Calculated properties

Ca3Te2 (R-3m)
functional: r²SCAN+rVV10
ΔHf: -1.44 eV/atom

Nb6Ru5Ir (Cm), ruthenium-99 Mössbauer spectra
functional: r²SCAN
average isomer shift relative to Ru metal: 0.02 mm/s

La2Pd3Zn4Al (P-4m2)
functional: r²SCAN
EFG Vzz (La): 2.82 ×10²¹ V/m²
(Vxx − Vyy)/Vzz at the La site: 0.06
La quadrupolar coupling constant CQ (absolute value): 14.0 MHz
highest-frequency La NQR line: 3.01 MHz
EFG Vzz (Al): -1.51 ×10²¹ V/m²
(Vxx − Vyy)/Vzz at the Al site: 0.00

RbNa2MoF6 (Pnnm)
functional: r²SCAN+U
formation energy relative to the convex hull: 52 meV/atom
D_calc: 3.60 g/cm3